Computed values

Ti₆IrAu (space group #200) by DFT-LDA => density of states within about 0.4 eV of the Fermi level 1.182 states/eV per atom
In2BAlN4 (space group I-4), (100) surface, 4.6 Å film by DFT (PBEsol) => surface energy 1.7 J/m²